{"formula": "neodymium zinc titanium oxide Nd₂ZnTiO₆", "sg": "P4/mmm", "case": "P = 15 GPa", "xc": "revTPSS", "remark": "doubtful: the cells may be in different spin or electronic states, so their differences needn't come from the stated change", "magnetic moment [Bohr magnetons per atom]": 0.63}
{"formula": "CoRu intermetallic", "sg": "Cmmm", "case": "P = 6 GPa", "xc": "r²SCAN", "magnetic moment [Bohr magnetons per atom]": 1.53}
{"formula": "vanadium platinum nickel silicide V₂PtNiSi₂", "sg": "R3m", "xc": "GGA-PBEsol", "magnetic moment [Bohr magnetons per atom]": 0.33}
{"formula": "mercury cobalt vanadium oxide HgCoVO₄", "sg": "Cmcm", "xc": "r²SCAN", "magnetic moment [Bohr magnetons per atom]": 0.56}
{"formula": "ordered MnSe₀.₅Te₀.₅", "case": "ultrathin sheet", "xc": "GGA-PBE", "magnetic moment [Bohr magnetons per atom]": 0.70}
{"formula": "PdNi intermetallic", "sg": "R3̄m", "xc": "revPBE", "magnetic moment [Bohr magnetons per atom]": 0.51}
{"formula": "vanadium selenide VSe", "sg": "Cmcm", "xc": "rSCAN", "magnetic moment [Bohr magnetons per atom]": 0.00}
{"formula": "manganese sulfide MnS₂", "sg": "Pnnm", "case": "+1.5% [100] uniaxial strain", "xc": "GGA-PBE", "magnetic moment [Bohr magnetons per atom]": 0.00}